DFT results

* Co2Pd3Pt4 intermetallic (No. 12): optPBE-vdW density of states within about 0.2 eV of the Fermi level 1.105 states/eV per atom, spin polarisation near the Fermi level -40.80 %, largest spin moment on one atom 1.979 μB
* In2GaP2As (No. 71): PBEsol density of states within about 0.2 eV of the Fermi level 0.517 states/eV per atom, shear modulus (Hill average) 33.22 GPa, Young's modulus (Hill average) 87.98 GPa, Poisson's ratio (Hill average) 0.324, longitudinal speed of sound in a polycrystal 4.570 km/s, transverse speed of sound in a polycrystal 2.331 km/s
* BaNi2Ga5 intermetallic (No. 71): HSE06 density of states within about 0.2 eV of the Fermi level 0.261 states/eV per atom
* anti-CdI2-type CW2: r2SCAN+rVV10 density of states within about 0.2 eV of the Fermi level 0.449 states/eV per atom, mean Fermi velocity 7.174 10⁵ m/s
* cubic Laves phase ScNi2, P = 2.5 GPa: PBEsol density of states within about 0.2 eV of the Fermi level 0.697 states/eV per atom
* K2AlF6 (P-3m1), at 5 GPa: OFR2 density of states within about 0.2 eV of the Fermi level 1.352 states/eV per atom
* Pd3Cd intermetallic (No. 194): HISS density of states within about 0.2 eV of the Fermi level 0.336 states/eV per atom
* YCrFeCoC (Pmmm), -4.5% biaxial strain in the (001) plane: PBEsol density of states within about 0.2 eV of the Fermi level 0.834 states/eV per atom, spin polarisation near the Fermi level -21.44 %, largest spin moment on one atom 1.038 μB, energy relative to the unstrained cell 65.15 meV/atom, mean in-plane stress, positive in tension -21.67 GPa
* Sc5CN4 (No. 87): PBEsol density of states within about 0.2 eV of the Fermi level 0.306 states/eV per atom
* calcium zinc bismuth antimonide CaZnBiSb (No. 139): r2SCAN density of states within about 0.2 eV of the Fermi level 0.119 states/eV per atom, shear modulus (Hill average) 20.54 GPa, Young's modulus (Hill average) 52.95 GPa, elastic constant C11 90.85 GPa, elastic constant C12 43.86 GPa, elastic constant C13 19.32 GPa
* HfTiRhAu3 (P4mm): BLYP density of states within about 0.2 eV of the Fermi level 0.826 states/eV per atom
* TiSb3P (No. 6): optPBE-vdW density of states within about 0.2 eV of the Fermi level 0.650 states/eV per atom
* Ca4RhGa3 intermetallic (No. 25): AM05 density of states within about 0.2 eV of the Fermi level 0.596 states/eV per atom
* NiCuAl intermetallic (No. 74), P = 6 GPa: HSE06 (remark: doubtful: the k-mesh, or the interpolation on it, may be too coarse) density of states within about 0.2 eV of the Fermi level 0.374 states/eV per atom
* neodymium iron chromium oxide Nd2FeCrO6 (No. 123): r2SCAN+rVV10 density of states within about 0.2 eV of the Fermi level 1.208 states/eV per atom, spin polarisation near the Fermi level 80.79 %, largest spin moment on one atom 3.695 μB
* ordered YSe0.25S0.75 (No. 65): optPBE-vdW density of states within about 0.2 eV of the Fermi level 0.402 states/eV per atom